Computed values

1. MgVO3 [Cmcm]: HSE06 calculated maximum gap around the Fermi energy 4.044 eV, calculated ε(lowest unoccupied) − ε(highest occupied) 4.044 eV, maximum local spin moment 0.784 μ_B
2. CoFe3PtNi3 [No. 8]: HISS D(E) averaged from about 0.4 eV below to about 0.4 eV above EF 0.269 states/eV per atom, spin polarization near EF -31.52 %, maximum local spin moment 3.371 μ_B
3. LaSc2Al3 [No. 123], (110) surface, slab thickness = 4.9 Å: PBEsol E_surf 1.19 J/m^2
4. InGa2AsSb2 [No. 156], Sn incorporated on the Sb sublattice (Sn_Sb) (next to 1 Ga and 3 In), substitution level 1/8: revTPSS (remark: doubtful: it includes the strain energy of another functional's geometry) ΔE_sub 0.42 eV
5. RhPdCu6 [No. 123], neutral Cu vacancy (V_Cu) (next to 8 Cu and 4 Pd), 32-atom supercell, elemental reference states: r2SCAN+SOC (remark: doubtful: it includes the strain energy of another functional's geometry) defect formation energy 1.16 eV
6. Bi3Sb3Se4S2Te3 [No. 1]: B3LYP (remark: doubtful: it includes the strain energy of another functional's geometry) excess enthalpy over a mechanical mixture of P-1 Bi6Se4S2Te3 and P-1 Sb6Se4S2Te3 2.967 meV/atom
7. ZrTiSe4 [No. 10], Na incorporated on the Ti sublattice (Na_Ti), dopant: Na, 25%: rVV10 D(E) averaged from about 0.4 eV below to about 0.4 eV above EF 0.446 states/eV per atom
8. Cd4SnSTe2Se2 [No. 12]: PET-OMat-S (machine-learned potential) cell volume per atom 26.2 Å³/atom